## CsPu2Cl6 (C2/m)
r²SCAN+rVV10 results
formation energy: -2.41 eV per atom

## ordered SrMg0.5Zn0.5Cu (Ibam)
r2SCAN meta-GGA results
formation energy: -0.06 eV per atom

## MoVCrO6 (P42nm)
r²SCAN+U results
formation energy: -2.26 eV per atom

## Mn12O7F17 (P1)
r²SCAN+U results
formation energy: -2.58 eV per atom

## Ti3AsSe3 (P63/m)
r2SCAN meta-GGA results
formation energy: -1.28 eV per atom

## Ti8Zn2C3N3 (P-3m1)
r2SCAN meta-GGA results
formation energy: -1.18 eV per atom

## Eu2Nb2O7 (C2/m)
r2SCAN meta-GGA results
formation energy: -3.12 eV per atom

## AuNiNb (C2/m)
r2SCAN meta-GGA results
formation energy: -0.18 eV per atom

## Co3MnNb2 (R-3m)
r2SCAN meta-GGA results
formation energy: -0.07 eV per atom

## PdCs2H2 (Pnnm)
r²SCAN+rVV10 results
formation energy: -0.29 eV per atom

## Fe2YSrO6 (Pmn21)
r²SCAN+U results
formation energy: -2.52 eV per atom

## In2BaBr6 (R3)
r²SCAN+rVV10 results
formation energy: -1.45 eV per atom

## Zr3BP (Cmcm)
r2SCAN meta-GGA results
formation energy: -0.99 eV per atom

## ScBr4 (C2/m)
r²SCAN+rVV10 results
formation energy: -1.51 eV per atom

## Al5AgLa2 (Cmcm)
r2SCAN meta-GGA results
formation energy: -0.42 eV per atom

## C4H13NO6P2Zn (P-1)
r²SCAN+rVV10 results
formation energy: -0.92 eV per atom